{"formula": "Cu2ZnGeTe4", "sg": "I-42m", "case": "Pd substituting for Cu, 25% Pd", "xc": "hybrid DFT (HSE06)", "calculated HOMO-LUMO gap [eV]": 0.000}
{"formula": "La2Ti2SiO9", "sg": "C2/m, no. 12", "case": "Ca_{La} center (19-fold site), 1 in 4", "xc": "DD-r2SCANH", "calculated HOMO-LUMO gap [eV]": 2.900, "net spin magnetisation per cell [μ_B]": 1, "largest atomic spin magnetic moment [μ_B]": 0.452}
{"formula": "GaAl6P2As5", "sg": "R3m, no. 160", "case": "Si_{Al} center (site 6 of 6), 1 in 18", "xc": "DFT-PBEsol", "calculated HOMO-LUMO gap [eV]": 0.000}
{"formula": "β-PbO2", "sg": "P42/mnm", "case": "Nb substituting for Pb, 1 in 8", "xc": "BEEF-vdW", "calculated HOMO-LUMO gap [eV]": 0.000}